Computed values

Within DFT (r2SCAN), Mg3CdS4 [#215] is found to have a shear modulus of elasticity of 20.0 GPa, an elastic modulus of 54.0 GPa, a Poisson's ratio of 0.35, a ρ of 2.79 g cm⁻³, an incompressibility K of 59.8 GPa and a universal anisotropy of 1.3.